Computed values

RPBE//r2SCAN+rVV10 predicts that the reaction H2O(g) → O(surface) + H2(g) on bare Al(100) following oxygen adsorption, 6.3 × 10¹⁴ cm⁻² O added (1.27 nm² supercell) (remark: r2SCAN+rVV10 missed its lab check; a rebuilt layer, which a real surface needn't reach) has an avg. reaction energy, zero to current coverage of -1.81 eV. DFT-HSE06 predicts that O-vacancy defect in a-In-Ga-Zn-O of metal composition In:Ga:Zn = 1:4:1 (atomic) (mean over 4 sampled sites with 2 Ga + 1 Zn around O, Fermi level at the conduction band bottom, relative to ½O2) (remark: a learned potential made the glass; not checked against measurements; some of its traps are shallow in r2SCAN, and may ionise in a larger cell) has an energy of formation for charge state 0 of 3.80 eV. transition-state theory on rev-vdW-DF2//r2SCAN+rVV10 gives HfCl4 adsorbed on a full inhibitor layer of trimethoxy(propyl)silane (bound by Si(nPr)(OMe)3 → SiC5H13O2* + CH2O* + ½ H2; 2.0 per nm²) on clean W(110) surface (1.48 nm² supercell, gas pressure 10 Pa) (remark: not checked against measurements; with estimated vibrations) a log10(equilibrium coverage) of the molecularly adsorbed species at 250 °C, as a fraction of sites and with reactions neglected of 0.0. transition-state theory on r2SCAN+rVV10 predicts that MoCl5 adsorbed on a full inhibitor layer of hexafluoroacetylacetone (enol) (bound by Hhfac + NH2* → C5HO2F6* + NH3; 1.7 per nm²), less one molecule per cell, on NH2/NH-terminated amorphous Si3N4 (4.3 NH2/nm², 4.3 NH/nm²) (surface cell area 1.16 nm²) (remark: not checked against measurements; one patch of a glass that a learned potential made; the slab has a lower form; with estimated vibrations) has an Arrhenius parameter Ea of molecular desorption at 400 °C of 1.25 eV, a log10 of the frequency factor for molecular desorption in s⁻¹ at 400 °C of 18.0, a log10 of the molecular desorption rate constant in s⁻¹ at 250 °C of 5.9, a log10 of the molecular desorption rate constant in s⁻¹ at 400 °C of 8.6 and a log10 of the molecular desorption rate constant in s⁻¹ at 550 °C of 10.3.